Calculated properties

We ran r2SCAN on BeHgPb2As4 [I-42m] and found that its lowest optical phonon at the zone centre (negative if imaginary) is 37.80 cm⁻¹. When CsAlS2 [C2/c] ([010] axis strained by +2.4%, remaining dimensions unchanged) is calculated with HSE06, the calculated smallest direct gap is 4.348 eV. We ran PBEsol on TiAgGa2 [P4/mmm] (constrained to the ZrAgGa2 lattice) and found that its density of states within about 0.2 eV of the Fermi level is 0.488 states/eV per atom and its mean Fermi velocity is 4.616 10⁵ m/s. When In3SbS3 [Cm] is calculated with M06-SX, the calculated band gap is 0.73 eV. We ran HSE06 on Li2Cd2PSb [R3m] and found that its formation energy is -0.48 eV per atom. When CuAlSTe [I212121] is calculated with PBEsol, the bulk modulus is 70 GPa. We ran HISS+SOC on Cu3Ni3Sn2 [Fmmm] ((100) in-plane biaxial strain of +3%) (remark: doubtful: it relaxed to a cell whose proportions differ from the given one's by over 8%) and found that its volume is 13.4 Å³ per atom. When Sc2ZnSnO6 [R3] (uniaxially strained by +1% along [0001]) is calculated with G0W0+BSE, the refractive index at 589 nm with excitons is 2.115. When CdZn2Se2Te [P3m1] is calculated with PET-OMat-S (machine-learned potential), the shear modulus (Hill average) is 20.04 GPa, the Young's modulus (Hill average) is 52.33 GPa, the elastic constant C11 is 71.23 GPa, the elastic constant C12 is 28.49 GPa, the elastic constant C13 is 28.96 GPa and the elastic constant C33 is 90.60 GPa. We ran r2SCAN on Hf2Mo [C2/m] and found that its density of states within about 0.2 eV of the Fermi level is 1.267 states/eV per atom, its mean Fermi velocity is 3.576 10⁵ m/s, its Drude plasma energy (mean over directions) is 5.252 eV and its resistivity times mean free path, ρλ (mean over directions) is 7.654 10⁻¹⁶ Ω m². We ran r2SCAN on LaCdSi [P63/mmc] and found that its bulk modulus is 71 GPa. When K2SrSnTe4 [I-42m] is calculated with HSE12s, the lowest optical phonon at the zone centre (negative if imaginary) is 49.06 cm⁻¹. We ran r2SCAN on ZrAuIn [P-6m2] and found that its volume is 20.4 Å³ per atom. We ran PBEsol on Lu2TeS [R3m] and found that its volume is 22.1 Å³ per atom. We ran evGW0@r²SCAN on GeSi5N8 [F-43m] and found that its calculated smallest direct gap is 5.186 eV. We ran PET-OMat-S (machine-learned potential) on LaGe5 [Immm] and found that its volume is 21.6 Å³ per atom.